DFT results

Q: What does HSE give for orthorhombic BaTeS₃ (Pnma, orthorhombic)?
A: The calculated band gap is 2.61 eV.

Task: estimate the r²SCAN result for SrMg3C8 (Cm).
Answer: calculated band gap 2.72 eV

Q: What does HSE give for the (001) surface plane of orthorhombic RbAu₂PSe₄ (I222, orthorhombic) (13.1 Å film)?
A: The calculated band gap is 2.59 eV.

Task: estimate the HSE12s result for cubic Ca₂NH (Fd3̄m, cubic).
Answer: calculated band gap 2.41 eV

Task: estimate the HSE result for rhombohedral KNaSrCaBr₆ (R3, rhombohedral).
Answer: calculated band gap 5.72 eV

Task: estimate the HSE06@PBE result for the (112̄0) surface plane of WZ AlAs (6.0 Å film).
Answer: calculated band gap 1.76 eV
Experimentally, bulk AlAs (F-43m) has a band gap of 2.16 eV (298 K).

Task: estimate the HSE result for monoclinic Sn₂Ge₃SiC₂ (Pm, monoclinic).
Answer: calculated band gap 0.00 eV

Q: What does r²SCAN give for monoclinic NaAuI₃ (C2/m, monoclinic)?
A: The calculated band gap is 0.63 eV.

Q: What does HSE03 give for triclinic HfZrI₃BrCl₂ (P1, triclinic) (remark: doubtful: the cells may differ in a second way, such as a distortion that only some of them made, so their differences needn't come from the stated change)?
A: The calculated band gap is 0.51 eV.

Q: What does HISS+SOC give for the (010) surface of LaPdAuSn2 (P21/m) (6.9 Å film)?
A: The calculated band gap is 0.00 eV.

Task: estimate the HSE result for rhombohedral KRuO₃ (R3̄m, rhombohedral).
Answer: calculated band gap 0.00 eV

Q: What does HSE give for the (112̄0) surface plane of rhombohedral Mg₂LaAu₄Zn (R3̄m, rhombohedral) (6.8 Å film)?
A: The calculated band gap is 0.00 eV.